Calculated properties

an O vacancy near the interface of SiO2 on the polar faces of 4H-SiC (model 3) (5.6 Å into the amorphous SiO2 from interface 1, the Si face, (0001), of 4H-SiC against SiO2, total charge 0, reaction: Si-Si + H2 → Si-H + H-Si) was studied in r2SCAN + transition-state theory with a kT/h prefactor (remark: one path at one site in one model; may include a change elsewhere in the stack; not checked against measurements), where its log10 of the zero-point-corrected forward rate per second (at 125 °C) equals -12.5, its log10 of the zero-point-corrected forward rate per second (at 400 °C) equals -1.9, its log10 of the zero-point-corrected reverse rate per second (at 125 °C) equals -28.2 and its log10 of the zero-point-corrected reverse rate per second (at 400 °C) equals -11.1.